First-principles data

Q: What does transition-state theory on optB88-vdW//r2SCAN+rVV10 give for the reaction O-H* + Ru(tmm)(CO)3 → O-Ru(CO)3(tmm·H)* (Ru(tmm)(CO)3 = tricarbonyl(trimethylenemethane)ruthenium) at a full inhibitor layer of (tert-butyl)(dimethylamino)dimethylsilane (bound by SiMe2(tBu)(NMe2) + H* → SiC6H15* + C2H7N; 2.1 per nm²), less one molecule per cell, on amorphous SiO₂ film surface with an areal OH density of 4.1/nm² (in-plane cell area 1.45 nm², pressure of the gas 10 Pa) (remark: not checked against measurements; from a constrained structure, not a true saddle; one patch of a glass that a learned potential made; the slab has a lower form; with estimated vibrations)?
A: The Arrhenius parameter Ea for the rate constant from the adsorbed state at 250 °C is 1.08 eV, the log10 of the surface reaction rate constant relative to the adsorbed state, k in s⁻¹, T = 250 °C is 1.5, the log kb (base 10, backward reaction, s⁻¹) at 250 °C is 4.3 and the log10 of the site-normalized forward reaction rate in s⁻¹ at 250 °C, treating the reaction as irreversible is -4.5.